Simulation summary

LDA gives the neutral Se vacancy (VSe) (site 1 of 3) in trigonal ordered MoS0.5Se1.5 [P3m1, no. 156] (24-atom cell, from the pure elements) (remark: doubtful: it includes the strain energy of another functional's geometry) a defect formation enthalpy ΔHf of 3.14 eV.